Calculations on H2O adsorbed on a full inhibitor layer of bis(dimethylamino)dimethylsilane (bound by SiMe2(NMe2)2 → SiC6H17N2* + ½ H2; 1.9 per nm²) on bare Ru(0001) slab (lateral cell area: 1.57 nm²) with r2SCAN+rVV10 (remark: the reference surface relaxed to a lower form) yield a change in the cell's dipole moment on adsorption (positive if its positive end points outward) of -0.13 e Å, a change in work function on adsorption of 0.15 eV, a zero-point correction to the adsorption energy of 0.05 eV and a harmonic entropy of adsorption (250 °C, 1 bar) of -123 J/(mol K).
Calculations on one NH3 molecule in hydrogen-containing amorphous carbon (36 at.% H, cell formula C96H54) with r2SCAN on r2SCAN+rVV10 geometries (remark: not checked against measurements; the glass is a bond-switching model; for the intact gas, which may also react with the glass) yield a barrier to permeation (highest point of the easiest path through the glass, relative to the free gas, median over 5 cells) of 1.81 eV and a barrier to diffusion (highest point of the easiest path through the glass, relative to the lowest site, median over 5 cells) of 1.88 eV.
Calculations on the reaction SiH4(g) + Cl* → H* + SiH3Cl(g) (exchange with a surface group; the two bonds swap partners) at a surface Si atom on Cl-covered Si(001)-2×1, strained by −3.0% in its plane (2.22 nm² cell) with ωB97M-V//r2SCAN+rVV10 (remark: not checked against measurements; includes a rearrangement after desorption) yield an overall barrier (largest rise from any state to a later one, desorption included) of 1.75 eV.
Calculations on an O atom (bonded to 2 In and 2 Zn; 2.83 Å from the defect) at an O vacancy (charge +2; the missing O was bonded to 2 In and 1 Zn; nearest metals Zn at 2.1 Å, In at 2.4 Å, In at 2.4 Å, Zn at 3.0 Å and In at 3.3 Å) in amorphous In-Ga-Zn-O (In:Ga:Zn = 5:1:6) with LAK on r2SCAN geometries (remark: such values missed their lab check; a learned potential made the glass; includes a lasting rearrangement of the glass) yield a quadrupole coupling C_Q of ¹⁷O of -2.66 MHz.
With r2SCAN with semicore states, we obtain for an In atom (bonded to 6 O at 2.09 to 2.25 Å) in amorphous In-Ga-O with In:Ga = 3:1 (defect-free, melt-quenched sample 4) (remark: such values missed their lab check, which had only other elements; a learned potential made the glass) a quadrupole coupling C_Q of ¹¹⁵In of 139 MHz.
Calculations on gaseous MoOCl with ωB97M-V//PBE0-D3(BJ) yield an energy of the broken-symmetry doublet relative to the quartet of 37.3 kJ/mol.
Calculations on an O atom (bonded to 2 In and 2 Zn at 2.01 to 2.17 Å) in amorphous In-Ga-Zn oxide (In:Ga:Zn = 4:2:3) (defect-free, quenched sample 5) with r²SCAN (remark: such values missed their lab check; a learned potential made the glass) yield a quadrupole coupling C_Q of ¹⁷O of 3.24 MHz and a field-gradient asymmetry η of 0.34.
Calculations on an H atom (neighbours In at 1.80 Å (which has 5 O), Zn at 1.94 Å (4 O), Zn at 2.12 Å (4 O); nearest O at 2.17 and 2.44 Å) at interstitial H (charge -1; as H on metal; nearest metals In at 1.8 Å, Zn at 1.9 Å, Zn at 2.1 Å, Zn at 2.3 Å and In at 3.2 Å) in amorphous InGaZnO4 (cooled at 3 K/ps) with r²SCAN (remark: such values missed their lab check, which had only other elements; a learned potential made the glass; usually not the lowest form at this charge; includes a lasting rearrangement of the glass; the sign means little, as η is near 1) yield a quadrupole coupling C_Q of ²H of 0.035 MHz and a field-gradient asymmetry η of 0.86.